DFT results

We ran r²SCAN+SOC on W substituting for Cr in CrPt2Ni in P4/mmm (25% W) and found that its DOS within ~0.4 eV of E$_F$ is 0.863 states/eV per atom, its total spin magnetic moment of the cell is 11.78 Bohr magnetons, its maximum spin magnetic moment on a single atom is 3.307 Bohr magnetons and its largest orbital moment magnitude on any atom is 0.052 Bohr magnetons.